Calculated properties

Formula  Case  Method  ΔE vs. the undeformed cell [meV/atom]  Uniaxial normal stress (compression negative) [GPa]
zinc-blende ZnSe  -2% [111] uniaxial strain  Stillinger-Weber (force field)  2.186  -1.521